Within r2SCAN+rVV10 shifted to the HSE06 gap, antimony(III) oxyfluoride (SbOF) [P2₁/c, #14] is found to have a refractive index nearly perpendicular to (100) at a wavelength of 589 nm of 2.02, a refractive index along the b axis at 589 nm of 2.10 and a principal index of refraction at λ = 589 nm with vibration direction 5° from c of 2.22.